Simulation summary

## SrCoRuO5 (P21/c)
r2SCAN results
mass per unit volume: 5.58 g/cc
energy above the convex hull of competing phases: 60 meV atom⁻¹
cohesive energy: 5.10 eV per atom

## Pr7ScNb8O32 (No. 5)
r2SCAN results
remark: 4f levels left out
calculated E_gap: 4.08 eV